Sr2PdSe in #141 was studied in r²SCAN, where its shear modulus equals 23 GPa and its Young's modulus equals 59 GPa.